DFT results

With r2SCAN ΔSCF on r2SCAN+rVV10 geometries, we obtain for a surface O atom (bonded to 3 Hf, and to Hf of the adsorbate; 2.6 Å below the adsorbate-free surface's top heavy atom) beside the adsorbed product of the step O-H* + O-Hf(NEtMe)3* → (O)2Hf(NEtMe)2* + HNEtMe (earlier: Hf(NEtMe)4 binds at O-H and loses NEtMe as HNEtMe) on OH-terminated amorphous HfO2 (6.7 OH nm⁻²) (surface concentration Γ = 0.84 nm⁻²) (remark: its lab check passed, but had no case like this; one small patch, and a learned potential made the glass; the product may have lower forms) an O 1s binding energy (referenced to the vacuum level of the adsorbate-free surface, calibrated to one measured line) of 534.87 eV, a XPS chemical shift of O 1s from the substrate component of 0.52 eV, an O 1s core-level shift excluding final-state screening, relative to the same line of the substrate of 0.44 eV and a final-state contribution to the O 1s core-level shift relative to the substrate peak of 0.08 eV.